DFT results

initially bare amorphous InGaZnO4, then modified (O replaced by 2 F: 0.9 per nm²), recoil ejection of InF from the surface, kick along the outward normal to the group InF as a whole with ligands that it shared with its neighbours, which has 3 In-O and 1 F-Ga bonds to the surface and whose In lies 1.10 Å below the highest atom, 1.16 nm² cell at 0 K by DFT (r2SCAN) (remark: a learned potential made the glass) => mean Bader charge of the O bonded to it (before the kick) -1.21 e
(101) face of α-cristobalite SiO₂ carrying 4.9 F per nm² and then 0.6 added HF per nm², recoil ejection of SiF(OH) from the surface, center-of-mass impulse on SiF(OH) along the outward normal, with its Si atom 1.47 Å below the highest atom and 2 Si-O bonds to the substrate, cell area 1.63 nm², T = 0 K by DFT (r2SCAN) => mean Bader charge of the O bonded to it (before the kick) -1.62 e
rearranged form of amorphous HfO2 with F, then modified (O replaced by 2 F: 1.7 per nm²), recoil ejection of HfF from the surface, Hf at z_top − 1.76 Å (z_top = highest atom), HfF kicked as one unit along the outward normal, bonded to the surface via 1 Hf-O and 6 Hf-F, A = 1.19 nm², T = 0 K by DFT (r2SCAN) (remark: a learned potential made the glass) => mean Bader charge of the O bonded to it (before the kick) -1.31 e